SevenNet-l3i5 (machine-learned potential) predicts that rock-salt ErSb (No. 225) ((111)-plane biaxial strain: +2%, cell clamped out of plane) has a total energy per atom referenced to zero strain of 9.535 meV per atom and an average in-plane stress (tensile positive) of 2.520 GPa.
rev-vdW-DF2 predicts that 2H graphite (C) ((0001) biaxial strain, ε = -0.8%) has a total energy per atom referenced to zero strain of 4.561 meV per atom and an average in-plane stress (tensile positive) of -10.38 GPa.
MACE-MPA-0 (machine-learned potential) gives cubic Ni6PtFe (No. 225) ((111) biaxial strain, ε = -2%) a total energy per atom referenced to zero strain of 13.96 meV per atom and an average in-plane stress (tensile positive) of -10.00 GPa.
PET-OMat-S (machine-learned potential) predicts that tetragonal Al2CuTa (No. 139) (sheared by +2.25% between the [100] and [001] axes) has a total energy per atom referenced to zero strain of 1.235 meV per atom and a shearing stress of 1.158 GPa.
Stillinger-Weber (force field) predicts that monoclinic ordered Hg0.375Zn0.625S (No. 6) (+1% uniaxial deformation along [010]) has a total energy per atom referenced to zero strain of 0.588 meV per atom and a uniaxial stress (tension positive) of 0.880 GPa.
DFT (PBE) gives tetragonal VHf2AlO8 (No. 82) ((001) biaxial strain, ε = +3.6%) a total energy per atom referenced to zero strain of 34.36 meV per atom and an average in-plane stress (tensile positive) of 13.69 GPa.
PBE+D3(BJ) predicts that trigonal MoWS3Se (No. 156) ((0001) biaxial strain, ε = -1.5%) has a total energy per atom referenced to zero strain of 7.142 meV per atom and an average in-plane stress (tensile positive) of -4.369 GPa.
DFT-LDA predicts that AlN ((0001) biaxial strain, ε = +0.75%) has a total energy per atom referenced to zero strain of 1.644 meV per atom and an average in-plane stress (tensile positive) of 3.417 GPa.
SevenNet-l3i5 (machine-learned potential) predicts that monoclinic AlScO3 (No. 8) (-2.4% [100] uniaxial strain, lateral dimensions fixed) has a total energy per atom referenced to zero strain of 4.277 meV per atom and a uniaxial stress (tension positive) of -5.202 GPa.
PET-MAD-S 1.6 (machine-learned potential) predicts that orthorhombic Al2In2AsPSb2 (No. 25) (-3% uniaxial deformation along [100]) has a total energy per atom referenced to zero strain of 5.687 meV per atom and a uniaxial stress (tension positive) of -2.146 GPa.
PBE+D3(BJ) predicts that hexagonal ordered In0.5Ga0.5S (No. 187) ((0001) biaxial strain, ε = +2.25%) has a total energy per atom referenced to zero strain of 7.261 meV per atom and an average in-plane stress (tensile positive) of 2.236 GPa.
DFT (PBEsol) predicts that a 2D form of W3MoSe6Te2 (uniaxial strain of -1% in the sheet plane, transverse to the shortest primitive vector) has a total energy per atom referenced to zero strain of 1.329 meV per atom and a σ_2D (uniaxial, tensile positive) of -1.188 N/m.
PET-MAD-S 1.6 (machine-learned potential) gives tetragonal CuAgS (No. 129) ((100) biaxial strain, ε = +2.4%) a total energy per atom referenced to zero strain of 5.783 meV per atom and an average in-plane stress (tensile positive) of 2.312 GPa.
rev-vdW-DF2 predicts that monoclinic PdSeS (No. 14) (+2% uniaxial deformation along [001]) (remark: doubtful) has a total energy per atom referenced to zero strain of -0.371 meV per atom.
Stillinger-Weber (force field) gives a 2D form of ordered W0.5Mo0.5Se2 (+1.5% uniaxial strain along the shortest lattice vector) a total energy per atom referenced to zero strain of 2.454 meV per atom and a σ_2D (uniaxial, tensile positive) of 1.665 N/m.
DFT (PBEsol) predicts that rhombohedral HgCdSSe (No. 160) ((0001) biaxial strain, ε = -4.5%) has a total energy per atom referenced to zero strain of 32.04 meV per atom and an average in-plane stress (tensile positive) of -4.151 GPa.
MACE-MPA-0 (machine-learned potential) predicts that hexagonal AlGaSc2O6 (No. 187) ((10-10) biaxial strain, ε = -0.75%) has a total energy per atom referenced to zero strain of 1.067 meV per atom and an average in-plane stress (tensile positive) of -2.087 GPa.
PET-OMat-S (machine-learned potential) predicts that a sheet of BiSbS3 (+0.8% biaxial strain in its plane) has a total energy per atom referenced to zero strain of 0.926 meV per atom and a mean normal membrane stress (tension positive) of 0.664 N/m.
r2SCAN meta-GGA gives a 2D form of ordered InSe0.5S0.5 (uniaxial strain of +4% in the sheet plane, transverse to the shortest primitive vector) a total energy per atom referenced to zero strain of 9.094 meV per atom and a σ_2D (uniaxial, tensile positive) of 2.127 N/m.
SevenNet-0 (machine-learned potential) gives ZnHgS2 (P-4m2) (+0.75% uniaxial strain along [100]) a total energy per atom referenced to zero strain of 0.226 meV per atom and a uniaxial stress (tension positive) of 0.409 GPa.
DFT (PBEsol) gives tetragonal TiCdCu2Te4 (No. 121) (+0.5% uniaxial deformation along [110]) a total energy per atom referenced to zero strain of 0.093 meV per atom and a uniaxial stress (tension positive) of 0.212 GPa.
DFT (PBEsol) predicts that monoclinic WNb3O8 (No. 12) (-1.5% uniaxial deformation along [010]) has a total energy per atom referenced to zero strain of 2.520 meV per atom and a uniaxial stress (tension positive) of -4.795 GPa.
Stillinger-Weber (force field) predicts that a 2D form of WSTe (both in-plane lattice constants changed by -0.5%) has a total energy per atom referenced to zero strain of 0.592 meV per atom and a mean normal membrane stress (tension positive) of -0.593 N/m.
PET-OMAD-S+D3(BJ) (machine-learned potential) gives In3GaPAs3 (R3m) (+3% uniaxial strain along [11-20]) a total energy per atom referenced to zero strain of 4.643 meV per atom and a uniaxial stress (tension positive) of 1.975 GPa.
CHGNet 0.3.0 (machine-learned potential) gives tetragonal ordered Ge0.5Si0.5O2 (No. 82) ((001)-plane biaxial strain: -3%, cell clamped out of plane) a total energy per atom referenced to zero strain of 4.349 meV per atom and an average in-plane stress (tensile positive) of -1.566 GPa.
PET-MAD-S 1.6 (machine-learned potential) predicts that monoclinic ordered Cd0.25Zn0.75O (No. 6) ((001) biaxial strain, ε = +1.5%) has a total energy per atom referenced to zero strain of 2.740 meV per atom and an average in-plane stress (tensile positive) of 2.304 GPa.
PET-OMat-S (machine-learned potential) predicts that W3Mo2 (C2/m) (-1.6% biaxial strain in the (001) plane) has a total energy per atom referenced to zero strain of 13.49 meV per atom and an average in-plane stress (tensile positive) of -8.607 GPa.
DFT-LDA predicts that MgGeO3 ilmenite (+1.5% uniaxial deformation along [11-20]) has a total energy per atom referenced to zero strain of 1.900 meV per atom and a uniaxial stress (tension positive) of 4.549 GPa.
SevenNet-0 (machine-learned potential) predicts that MnFe2Ge (R-3m) (+1.5% biaxial strain in the (0001) plane) has a total energy per atom referenced to zero strain of 6.210 meV per atom and an average in-plane stress (tensile positive) of 5.596 GPa.
DFT (PBE) gives layered CoLiO2 (No. 166) (+0.5% uniaxial deformation along [0001]) a total energy per atom referenced to zero strain of 0.070 meV per atom and a uniaxial stress (tension positive) of 0.984 GPa.
DFT-LDA gives orthorhombic VHf3CN3 (No. 38) (sheared by +1.5% between the [010] and [001] axes) (remark: doubtful) a total energy per atom referenced to zero strain of 1.158 meV per atom and a shearing stress of 2.308 GPa.
PET-MAD-S 1.6 (machine-learned potential) predicts that a sheet of MoTe2 (-2% uniaxial strain in its plane, at right angles to a shortest lattice vector) has a total energy per atom referenced to zero strain of 3.507 meV per atom and a σ_2D (uniaxial, tensile positive) of -1.436 N/m.